First-principles data

Formula	Symmetry	System	Method	Remark	⁷⁵As NQCC [MHz]	∫(ρ↑ − ρ↓) dV over the atom's Voronoi cell [electrons]
zinc-blende GaAs	F-43m	Si–vacancy complex (Si_{As}–V_{As}), charge +1, spin 1/2, about Cs symmetry, nucleus: As with 4 Ga at 2.45 to 2.48 Å, 2.45 Å from the atom with the most spin	r²SCAN on HSE06 geometries	this charge is never the stable one	24.1	0.039
wurtzite GaN	P63mc	As on N's site next to Fe on Ga's site, charge +2, spin 5/2, about Cs symmetry, nucleus: As with 1 Fe at 2.32 Å and 3 Ga at 2.35 to 2.42 Å, part of the defect, 2.32 Å from the atom with the most spin	PBEsol on HSE06 geometries	a state with opposed spins is lower; not HSE06's ground state; not a gapped ground state in this method	-146	0.165